Q: What does r²SCAN on HSE06 geometries give for a Ni-for-Al substitution (NiAl) in α-aluminum oxide (charge -1, spin 1, about C3 symmetry, nucleus: Ni with 6 O at 1.98 to 2.07 Å, part of the defect and with the most spin) (remark: transition-metal guests' couplings missed their lab check; the orbital term is left out, and may be large)?
A: The dipolar hyperfine parameter T for ⁶¹Ni (A∥ = A_iso + 2T) is 1.85 MHz.

Q: What does PBEsol on HSE06 geometries give for a Ni-for-Ti substitution (NiTi) in rutile (titania) (charge -2, spin 1, about D2h symmetry, nucleus: Ni with 6 O at 2.04 to 2.05 Å, part of the defect and with the most spin) (remark: transition-metal guests' couplings missed their lab check; the orbital term is left out, and may be large)?
A: The dipolar hyperfine parameter T for ⁶¹Ni (A∥ = A_iso + 2T) is -5.47 MHz.

Q: What does PBEsol on HSE06 geometries give for a Ni-for-Zr substitution (NiZr) in baddeleyite (zirconium dioxide) (charge +1, spin 1/2, about C1 symmetry, nucleus: Ni with 6 O at 1.84 to 2.05 Å, part of the defect, 1.93 Å from the atom with the most spin) (remark: transition-metal guests' couplings missed their lab check; a lower, rearranged state exists; the orbital term is left out, and may be large)?
A: The dipolar hyperfine parameter T for ⁶¹Ni (A∥ = A_iso + 2T) is -3.43 MHz.

Q: What does r²SCAN on HSE06 geometries give for a substitutional Ni dopant (NiC) in diamond (carbon) (charge 0, spin 1, about C3v symmetry, nucleus: Ni with 4 C at 1.76 to 1.77 Å, part of the defect and with the most spin) (remark: transition-metal guests' couplings missed their lab check; the orbital term is left out, and may be large)?
A: The dipolar hyperfine parameter T for ⁶¹Ni (A∥ = A_iso + 2T) is 38.2 MHz.